First-principles data

We ran PBEsol on HfZr5RuS (P1) and found that its formation energy per atom is -0.49 eV atom⁻¹.
We ran r2SCAN+rVV10 on Ir₂FeTi₃ (No. 123) and found that its formation energy per atom is -0.69 eV atom⁻¹.
We ran HSE06 on Zn₂SrCs₂S₄ (No. 12) (remark: doubtful: it includes the strain energy of another functional's geometry) and found that its formation energy per atom is -1.38 eV atom⁻¹.
We ran PBEsol on WHfMn₂O₈ (No. 65) (remark: not the ground state) and found that its formation energy per atom is -2.25 eV atom⁻¹.
We ran optB88-vdW on LiRbBr₂ (No. 71) (remark: doubtful: it includes the strain energy of another functional's geometry) and found that its formation energy per atom is -1.97 eV atom⁻¹.
When Ru2CuAl3 (Cmmm) is calculated with PBEsol, the formation energy per atom is -0.60 eV atom⁻¹.
We ran SG4 on Ag₂KRbTe₂ (No. 164) (remark: doubtful: it includes the strain energy of another functional's geometry) and found that its formation energy per atom is -0.56 eV atom⁻¹.
When Sn₂Au₂Sr (No. 129) is calculated with PET-OMat-S (machine-learned potential), the formation energy per atom is -0.58 eV atom⁻¹.
When Ca3Zn2Ge4 (C2/m) is calculated with HSE06 (remark: doubtful: it includes the strain energy of another functional's geometry), the formation energy per atom is -0.50 eV atom⁻¹.
When V₄SbSe₈ (No. 216) is calculated with optPBE-vdW (remark: doubtful: it includes the strain energy of another functional's geometry), the formation energy per atom is -0.60 eV atom⁻¹.
We ran rev-vdW-DF2 on Ag₃RbTe₂ (No. 12) (remark: doubtful: it includes the strain energy of another functional's geometry) and found that its formation energy per atom is -0.34 eV atom⁻¹.
We ran LDA on Ag₃Sr₂BaO₆ (No. 12) (remark: doubtful: it includes the strain energy of another functional's geometry) and found that its formation energy per atom is -1.80 eV atom⁻¹.
We ran r2SCAN+D3(BJ) on a freestanding sheet of ZrP₂O₆F₂ (No. 164) (1 layer) and found that its formation energy per atom is -2.98 eV atom⁻¹.
We ran PBEsol on Co₂Ti₂ZrSi₃ (No. 63) and found that its formation energy per atom is -0.87 eV atom⁻¹.
We ran PET-OMat-S (machine-learned potential) on MoW₃Nb₂C₆ (No. 25) and found that its formation energy per atom is -0.20 eV atom⁻¹.
When MgCaS₂ (No. 63) is calculated with r2SCAN, the formation energy per atom is -1.99 eV atom⁻¹.
When BiPtSe (No. 198) is calculated with r2SCAN, the formation energy per atom is -0.39 eV atom⁻¹.
We ran r2SCAN on Fe₅O₈ (No. 12) and found that its formation energy per atom is -1.46 eV atom⁻¹.
When In₃KCs (No. 139) is calculated with LDA+SOC, the formation energy per atom is -0.20 eV atom⁻¹.
When AgFrS (No. 63) is calculated with r2SCAN+SOC (remark: doubtful: it includes the strain energy of another functional's geometry), the formation energy per atom is -0.79 eV atom⁻¹.
We ran r2SCAN+D3(BJ) on a freestanding sheet of niobium disulfide (No. 187) (1 layer) and found that its formation energy per atom is -1.19 eV atom⁻¹.
When TaSr₂N₃ (No. 15) is calculated with LDA (remark: doubtful: it includes the strain energy of another functional's geometry), the formation energy per atom is -1.43 eV atom⁻¹.
When ZnHgMg₂S₄ (No. 160) is calculated with HSE06, the formation energy per atom is -1.07 eV atom⁻¹.
We ran r2SCAN on Sc2AlSi2 (P4/mbm) and found that its formation energy per atom is -0.75 eV atom⁻¹.